Simulation summary

At the DFT (r2SCAN) level, YGaCu2Te4 (space group P2/m, no. 10) shows a Ga-site bond length averaged over the 6 nearest neighbours of 2.908 Å.
At the DFT (PBEsol) level, ScGaN2 (space group C2/m, no. 12) shows a Ga-site bond length averaged over the 6 nearest neighbours of 2.160 Å.
According to DFT (PBEsol), Ge2BiGaSe5 (space group Cm, no. 8) has a Ga-site bond length averaged over the 6 nearest neighbours of 2.792 Å.